[r2SCAN] ilmenite-type CuVO3 [R-3], silver substituting for vanadium (Ag_V), 1 out of 8 (remark: doubtful: the moment doesn't fit the electron count, so bands are partly filled on this k-mesh): theoretical largest energy gap near the Fermi level = 0.486 eV, theoretical HOMO-LUMO energy gap ΔEHL = 0.000 eV
[HSE06] Be4Sn4P6BiSb [P1]: theoretical Eg = 0.82 eV